Calculated properties

monoclinic CsBiGeS4 (P21/c, No. 14)
functional: r²SCAN-L
a: 6.629 Å
lattice constant b: 6.943 Å
cell length c: 19.217 Å
angle β between lattice vectors a and c: 111.86 deg

MoPt2-type VPt2
functional: rev-vdW-DF2
magnetization M: 0.00 μB per atom